DFT results

1. N-precovered Rh(111) (6.0 N per nm²) with adsorbed N(CH3)2, slab cell with a surface area of 1.01 nm²: optB88-vdW//rev-vdW-DF2 (remark: the same calculation in rev-vdW-DF2 missed its lab check on clean surfaces; the layer has a lower arrangement that the search missed) formation energy w.r.t. CH4(g) + NH3(g) + H2(g) 1.55 eV, weakening of adsorption relative to the clean surface (positive if weaker) 0.45 eV